Relaxed structures from a DFT study of interstitial O near the interface of Al2O3 on GaN(0001)

They can include metastable forms and reference structures, such as a clean host or a free molecule. Learned potentials proposed many of the starting structures, and made any amorphous part.

A periodic cell (Al104Ga150H8N150O159, charge +1, net moment 1 μB), relaxed in HSE06:
571
Lattice="11.037 11.47 0 -11.92 11.47 0 -0.3313 -0.3754 23.6772" pbc="T T T"
N -3.623 5.494 0.047
N -4.059 16.972 0.042
N 0.357 21.564 0.041
N 2.526 4.008 0.075
N -0.528 4.78 0.138
N 0.79 10.082 0.055
N -3.181 13.93 0.112
N 8.295 13.925 0.124
N 2.079 15.472 0.073
N -0.967 16.259 0.119
N 0.334 1.692 0.202
N 4.748 6.267 0.19
N -4.522 8.556 0.152
N 6.966 8.556 0.164
N -7.576 9.366 0.185
N 3.906 9.361 0.201
N -5.386 11.646 0.234
N 6.096 11.64 0.244
N -0.11 13.157 0.197
N 4.301 17.735 0.169
N 1.679 7.062 0.27
N -1.442 7.832 0.302
N -2.329 10.895 0.276
N 9.16 10.892 0.288
N 1.24 18.536 0.252
N -1.871 19.306 0.287
Ga -8.932 10.632 0.742
Ga 2.543 10.623 0.75
Ga -6.763 12.961 0.671
Ga 4.713 12.951 0.676
Ga -9.763 13.67 0.699
Ga 1.712 13.664 0.701
Ga -4.568 15.215 0.67
Ga 6.905 15.206 0.677
Ga 3.864 15.938 0.745
Ga -1.009 3.008 0.782
Ga 1.223 5.24 0.805
Ga -1.908 6.002 0.807
Ga -4.929 6.751 0.768
Ga 3.476 7.574 0.831
Ga 0.334 8.354 0.845
Ga -5.815 9.832 0.823
Ga 5.668 9.827 0.836
Ga -0.52 11.338 0.798
Ga -3.625 12.205 0.845
Ga -1.448 14.484 0.766
Ga -7.613 15.939 0.755
Ga 0.781 16.717 0.792
Ga -2.345 17.479 0.795
Ga -5.363 18.223 0.78
Ga 3.036 19.046 0.815
Ga -0.099 19.833 0.832
Ga -0.951 22.812 0.803
Ga -2.801 9.09 0.881
Ga 8.689 9.086 0.883
Ga 7.856 12.198 0.856
N 2.103 2.213 2.674
N -0.987 2.981 2.732
N 4.295 4.5 2.72
N -4.957 6.793 2.731
N 6.521 6.798 2.74
N -8.945 10.632 2.707
N 2.53 10.628 2.719
N -0.536 11.382 2.745
N 10.947 11.384 2.744
N -6.745 12.924 2.663
N 4.735 12.918 2.67
N 1.663 13.68 2.675
N -1.428 14.454 2.719
N -4.535 15.212 2.672
N 6.944 15.206 2.68
N 3.857 15.968 2.71
N 0.779 16.744 2.736
N -2.317 17.498 2.748
N 1.218 5.272 2.751
N -1.877 6.022 2.76
N 3.426 7.571 2.77
N 0.343 8.338 2.782
N -2.766 9.1 2.808
N 8.716 9.1 2.808
N -5.84 9.863 2.759
N 5.639 9.862 2.774
N -3.643 12.172 2.774
N 7.838 12.169 2.784
N 2.988 19.041 2.753
N -0.095 19.811 2.767
Ga -8.498 12.417 3.338
Ga 2.983 12.414 3.339
Ga -0.099 13.18 3.349
Ga -6.29 14.697 3.328
Ga 5.188 14.693 3.33
Ga 0.346 1.707 3.361
Ga 2.539 3.985 3.364
Ga -0.546 4.758 3.391
Ga -3.65 5.506 3.361
Ga 4.754 6.282 3.361
Ga 1.662 7.051 3.401
Ga -1.433 7.809 3.389
Ga -4.536 8.575 3.397
Ga 6.95 8.578 3.407
Ga -7.619 9.366 3.367
Ga 3.86 9.365 3.378
Ga 0.784 10.12 3.403
Ga -2.314 10.894 3.391
Ga 9.172 10.892 3.398
Ga -5.426 11.665 3.357
Ga 6.058 11.663 3.371
Ga -3.207 13.968 3.356
Ga 8.274 13.962 3.373
Ga 2.099 15.459 3.35
Ga -0.987 16.235 3.373
Ga -4.088 16.98 3.357
Ga 4.312 17.751 3.352
Ga 1.223 18.524 3.386
Ga -1.869 19.284 3.386
Ga 0.347 21.592 3.399
N 0.333 1.706 5.32
N 2.524 3.999 5.327
N -0.55 4.763 5.348
N -3.644 5.528 5.318
N 4.742 6.306 5.319
N -1.429 7.818 5.346
N -4.531 8.597 5.342
N -7.626 9.367 5.32
N 3.849 9.37 5.337
N -2.316 10.895 5.345
N 9.171 10.894 5.347
N -5.425 11.664 5.307
N 6.063 11.663 5.324
N -8.514 12.419 5.3
N 2.97 12.416 5.304
N -0.11 13.182 5.313
N -3.202 13.958 5.314
N 8.283 13.953 5.331
N -6.294 14.71 5.292
N 5.188 14.704 5.295
N 2.087 15.471 5.311
N -0.992 16.242 5.328
N -4.088 17.003 5.311
N 4.306 17.771 5.309
N 1.21 18.526 5.336
N -1.872 19.294 5.337
N 0.329 21.588 5.343
N 1.646 7.058 5.357
N 6.952 8.602 5.352
N 0.766 10.12 5.359
Ga 4.3 4.514 5.926
Ga -4.964 6.806 5.95
Ga -3.661 12.173 5.939
Ga -6.754 12.933 5.937
Ga 4.733 12.931 5.947
Ga -1.437 14.461 5.948
Ga -4.534 15.226 5.945
Ga 3.862 15.983 5.919
Ga 2.977 19.048 5.944
Ga -0.102 -0.073 5.987
Ga 2.088 2.214 5.971
Ga -0.985 2.975 5.977
Ga 1.208 5.273 5.993
Ga -1.884 6.033 5.968
Ga 6.515 6.81 5.951
Ga 3.417 7.579 5.958
Ga 0.325 8.332 5.986
Ga -2.756 9.097 5.956
Ga 8.732 9.106 5.973
Ga -5.861 9.882 5.951
Ga 5.621 9.882 5.961
Ga -8.949 10.64 5.967
Ga 2.531 10.645 5.968
Ga -0.554 11.409 5.967
Ga 7.836 12.163 5.961
Ga 1.654 13.691 5.951
Ga 6.95 15.218 5.953
Ga 0.769 16.747 5.974
Ga -2.326 17.513 5.957
Ga -0.111 19.804 5.98
N -0.094 -0.081 7.943
N 2.075 2.222 7.934
N -0.98 2.974 7.94
N -4.085 3.754 7.907
N 4.293 4.535 7.873
N -1.887 6.042 7.926
N -4.954 6.828 7.899
N 6.516 6.835 7.898
N -8.068 7.585 7.895
N 3.401 7.595 7.916
N -2.739 9.096 7.906
N 8.741 9.111 7.926
N -5.866 9.897 7.902
N 5.603 9.897 7.913
N -8.964 10.642 7.916
N 2.501 10.649 7.944
N -0.553 11.412 7.949
N -3.67 12.169 7.893
N 7.834 12.157 7.916
N -6.773 12.944 7.884
N 4.711 12.934 7.9
N 1.648 13.696 7.911
N -1.438 14.464 7.905
N -4.535 15.234 7.898
N 3.86 15.995 7.866
N 0.757 16.749 7.947
N -2.338 17.518 7.909
N -0.114 19.799 7.934
N 1.196 5.29 7.973
N 0.324 8.347 7.974
Ga -2.758 2.468 8.541
Ga 2.553 4 8.537
Ga -6.729 6.313 8.484
Ga 4.75 6.319 8.494
Ga -4.525 8.633 8.513
Ga 6.958 8.635 8.518
Ga -7.635 9.375 8.531
Ga 3.842 9.381 8.544
Ga 0.749 10.128 8.525
Ga -2.349 10.892 8.514
Ga -5.45 11.693 8.544
Ga 6.055 11.688 8.549
Ga -3.21 13.948 8.516
Ga -6.312 14.722 8.5
Ga 5.174 14.718 8.507
Ga 2.115 15.478 8.524
Ga 0.324 1.684 8.616
Ga -0.593 4.765 8.584
Ga -3.654 5.54 8.558
Ga 1.658 7.078 8.589
Ga -1.446 7.808 8.588
Ga -10.708 10.099 8.604
Ga 9.177 10.897 8.578
Ga -8.52 12.415 8.568
Ga 2.96 12.43 8.576
Ga -0.114 13.212 8.551
Ga -1.038 16.254 8.559
Ga -4.1 17.022 8.553
Ga 1.218 18.546 8.564
Ga -1.875 19.282 8.58
N -6.713 6.328 10.409
N 4.756 6.351 10.421
N -2.346 10.893 10.442
N -6.319 14.742 10.431
N 5.165 14.728 10.442
N -2.754 2.475 10.479
N 2.583 4.008 10.498
N -3.68 5.544 10.526
N -4.506 8.689 10.45
N 6.96 8.692 10.452
N -7.645 9.382 10.47
N 3.793 9.408 10.491
N 9.199 10.907 10.527
N -5.499 11.744 10.497
N 6.026 11.734 10.493
N -8.55 12.407 10.522
N 2.913 12.41 10.543
N -0.112 13.226 10.519
N -3.202 13.947 10.456
N 2.146 15.476 10.484
N -1.066 16.266 10.536
N -4.132 17.029 10.518
N 1.241 18.521 10.548
N -1.873 19.253 10.534
N 0.316 1.652 10.606
N -0.619 4.77 10.564
N 1.665 7.084 10.59
N -1.432 7.787 10.551
N -10.697 10.034 10.568
O 0.712 10.113 10.642
Ga 1.205 5.232 11.017
Ga -4.554 15.213 11.033
Ga 0.766 16.715 10.99
Ga -1.019 2.945 11.147
Ga -4.107 3.726 11.061
Ga 4.361 4.582 11.077
Ga -4.986 6.887 11.051
Ga 6.492 6.897 11.085
Ga -8.005 7.597 11.082
Ga 3.476 7.614 11.108
Ga -2.734 9.135 11.124
Ga 8.754 9.135 11.098
Ga -5.879 9.937 11.063
Ga 5.611 9.948 11.07
Ga -3.715 12.174 11.139
Ga -1.485 14.479 11.125
Ga 3.919 16.041 11.074
Ga 2.092 2.226 11.155
Ga -8.96 10.62 11.192
Ga -0.716 11.534 11.153
Ga 7.823 12.161 11.171
Ga -6.834 13.024 11.177
Ga 4.695 12.992 11.161
Ga 1.66 13.733 11.177
Ga -0.119 19.723 11.247
Ga -1.968 6.025 11.289
Ga 0.27 8.186 11.326
Ga 2.553 10.661 11.26
Ga -12.002 11.286 11.294
Ga -2.41 17.529 11.267
H -3.656 12.062 12.667
H 7.847 12.12 12.712
O 1.11 4.996 12.845
O -4.901 7.377 12.818
O 6.581 7.434 12.845
O -4.621 14.829 12.845
O 0.663 16.508 12.819
O -7.595 7.488 12.879
O 3.895 7.558 12.9
O -2.372 8.929 12.947
O -6.166 9.976 12.879
O 5.319 10.057 12.88
O 6.862 14.818 12.879
O 4.295 16.192 12.932
O -7.118 16.294 12.914
O -2.835 20.452 12.925
O 1.838 2.405 12.989
O 4.371 13.289 12.97
O -7.255 13.514 12.956
O 1.405 13.931 13.013
O -1.069 3.008 13.085
O -8.92 10.813 13.071
O 2.544 10.767 13.122
N -0.957 11.508 13.083
O -1.529 14.495 13.056
O -2.893 17.626 13.128
O -0.68 22.196 13.09
O -2.434 6.135 13.161
O 0.229 7.785 13.196
O -0.208 19.325 13.155
O -0.115 10.44 13.309
Al -3.359 7.654 13.65
Al -3.77 19.166 13.67
Al 0.566 3.522 13.78
Al -6.182 8.367 13.804
Al 5.302 8.459 13.827
Al 5.154 14.713 13.764
Al -6.299 14.812 13.751
Al 0.073 15.07 13.777
Al -2.745 2.909 13.891
Al 4.091 6.118 13.91
Al -3.221 14.365 13.884
Al 3.593 17.527 13.909
Al 0.407 17.849 13.934
Al 0.89 6.325 13.969
Al -7.339 10.857 13.965
Al 4.188 11.011 13.966
Al -1.332 20.687 14.069
Al -0.9 8.995 14.277
Al -10.332 11.142 14.298
Al -8.936 13.824 14.379
Al 2.393 13.784 14.507
Al 1.327 10.918 14.558
O 2.491 6.173 14.75
O -3.259 12.756 14.662
O -4.485 8.598 14.845
O 8.262 12.81 14.762
O -0.707 16.682 14.815
O 1.998 17.65 14.76
O -0.242 5.249 14.885
Al -2.103 5.734 14.95
O 6.993 8.659 14.862
O -6.366 11.946 14.949
Al -2.574 17.215 14.906
O -6.37 6.84 15.039
O -7.216 9.392 14.988
O 4.262 9.492 14.988
O 3.681 14.959 15.004
O -7.738 15.058 14.995
O 5.093 6.924 15.085
Al -1.641 11.939 15.093
O 5.198 11.944 15.061
O -2.255 19.098 15.099
O 0.468 0.783 15.2
O -2.502 4.033 15.179
O -1.806 7.598 15.162
O 9.488 10.272 15.226
O 2.754 12.111 15.185
O -8.814 12.177 15.16
O -5.208 14.432 15.188
O 6.239 14.443 15.235
O -2.938 15.5 15.153
O 0.29 21.095 15.22
O 1.471 3.107 15.291
O 0.805 9.368 15.333
O -1.976 10.196 15.256
O 0.184 12.042 15.321
O 0.906 14.514 15.322
Al 9.759 12.001 15.389
Al -4.858 12.607 15.537
Al 6.664 12.656 15.63
O -3.918 5.953 15.709
O -4.39 17.418 15.65
Al -3.488 9.633 15.931
Al 8.018 9.65 15.95
Al -4.975 7.32 16.129
Al 6.544 7.35 16.134
Al -4.006 4.225 16.297
Al -4.439 15.684 16.277
Al 2.549 6.488 16.486
O -4.261 11.054 16.5
Al -7.382 12.301 16.47
Al 4.163 12.299 16.542
Al 1.981 17.938 16.513
Al 0.714 2.042 16.619
O 7.329 11.102 16.59
O -1.572 12.966 16.606
Al 0.212 13.373 16.633
Al -0.599 16.506 16.622
Al -0.074 5.179 16.679
Al -7.407 9.141 16.679
Al 4.143 9.179 16.677
Al -7.564 15.394 16.725
Al 3.908 15.386 16.728
O -1.09 1.562 16.81
O 0.823 6.689 16.823
O -8.896 8.199 16.844
O 2.747 8.161 16.921
O -2.184 17.274 16.935
O 0.308 17.933 16.893
Al 0.55 20.579 16.879
O -1.692 5.828 17
Al 0.99 8.75 16.972
Al -2.269 19.059 17.03
Al -1.917 7.592 17.12
O -3.536 8.285 17.098
O -3.906 19.747 17.076
O -5.744 12.898 17.154
O 5.782 12.919 17.247
O -8.083 13.803 17.279
O 3.4 13.787 17.296
O 3.223 5.166 17.412
O -6.161 8.023 17.35
O 5.406 8.092 17.377
O -7.482 10.749 17.448
O -5.986 15.966 17.354
O 5.482 15.961 17.371
O 2.795 16.649 17.4
O -1.13 20.366 17.428
O 0.192 3.664 17.498
O -0.733 8.839 17.499
O 4.04 10.755 17.505
O -0.419 14.996 17.49
O -3.387 15.259 17.744
O -2.949 3.822 17.774
Al -2.308 13.886 17.901
Al -1.933 2.443 18.037
Al -4.761 11.809 18.022
Al 6.744 11.808 18.107
O 1.097 12.832 18.137
O -10.379 12.891 18.136
O 1.547 9.741 18.491
O -9.913 9.859 18.464
O -3.365 12.598 18.635
Al -2.408 5.331 18.736
Al -2.845 16.788 18.682
O 8.092 12.637 18.771
Al -8.61 13.776 18.964
Al 2.835 13.751 18.973
O -2.205 18.661 18.973
O -1.822 7.166 19.053
Al -6.409 7.666 19.072
Al 5.093 7.681 19.075
Al -1.617 20.79 19.103
Al -1.178 9.325 19.154
O -5.552 10.799 19.233
Al 1.121 11.379 19.187
Al -10.361 11.456 19.202
Al -6.018 16.099 19.179
Al 5.442 16.086 19.201
O 5.945 10.783 19.288
O -0.612 11.023 19.31
O -1.048 22.506 19.293
Al 0.351 3.479 19.373
O 2.174 3.666 19.409
Al 2.949 5.311 19.393
O 4.66 6.009 19.392
O -7.729 8.813 19.413
O -2.776 10.107 19.398
O 8.714 10.114 19.38
Al 4.127 10.636 19.404
Al -7.37 10.651 19.355
O -1.353 13.644 19.424
Al -0.133 14.92 19.367
O 1.692 15.128 19.351
O -1.198 16.413 19.433
Al 2.489 16.769 19.374
O 4.205 17.467 19.417
O -0.887 2.217 19.471
O -0.755 4.946 19.464
O 1.66 6.618 19.459
O 3.772 8.803 19.488
O 1.243 18.106 19.451
O 2.957 12.031 19.612
O -8.509 12.064 19.602
Al 1.504 19.913 19.643
O -3.95 5.17 19.718
Al 1.96 8.414 19.7
Al -2.052 11.972 19.66
Al 9.46 11.984 19.702
O -7.1 14.742 19.666
O 4.354 14.727 19.678
O -4.374 16.654 19.691
Al -0.631 18.123 19.797
Al -0.217 6.651 19.864
O -4.988 8.1 19.942
Al -4.36 9.688 19.87
Al 7.149 9.665 19.887
O 6.512 8.085 19.965
O 0.102 8.47 20.128
O -0.324 19.965 20.066
O 1.152 11.142 21.14
O -10.329 11.188 21.133
O 0.541 3.622 21.319
O 3.064 5.145 21.314
O -7.492 10.615 21.322
O -5.185 13.567 21.346
O 0.084 15.069 21.302
O 2.601 16.589 21.3
O 3.991 10.616 21.356
O -2.607 12.108 21.391
O 8.901 12.107 21.423
O 6.29 13.559 21.355
O -9.439 8.65 21.463
O 2.043 8.617 21.507
O -6.108 16.248 21.536
O 5.355 16.233 21.541
O -1.134 17.78 21.542
O -2.517 3.847 21.595
O -0.715 6.299 21.587
O -4.245 9.757 21.64
O 2.953 13.734 21.55
O -8.498 13.751 21.557
Al -6.677 14.417 21.552
Al 4.79 14.403 21.557
O -2.954 15.325 21.582
Al -4.312 16.597 21.644
Al -3.885 5.119 21.661
O -3.472 6.912 21.735
O -6.657 7.634 21.74
O 7.27 9.745 21.652
Al -8.744 11.924 21.677
Al 2.717 11.906 21.685
O -3.887 18.383 21.73
O -1.869 20.733 21.749
O 4.845 7.632 21.767
O -1.457 9.258 21.761
Al 0.478 9.569 21.79
Al 0.045 21.066 21.769
Al 2.247 3.641 21.851
Al -0.871 4.5 21.932
Al -4.855 8.067 21.89
Al 6.644 8.06 21.906
Al -3.575 13.608 21.903
Al 7.9 13.601 21.917
Al 1.786 15.096 21.856
Al -1.309 15.984 21.91
Al 4.491 5.892 22.012
Al -7.816 9.001 22.007
Al 3.674 8.991 22.021
Al 4.029 17.357 21.983
Al -2.718 10.482 22.129
Al 8.786 10.476 22.147
Al -2.278 18.992 22.137
Al -1.866 7.521 22.154
H -0.024 1.3 22.861
H 1.348 6.718 22.93
H -5.683 11.239 22.893
H 5.797 11.231 22.902
H -0.463 12.763 22.856
H 0.905 18.19 22.911
N -8.828 11.985 23.653
N 2.644 11.977 23.662
N -6.661 14.342 23.656
N 4.811 14.331 23.656
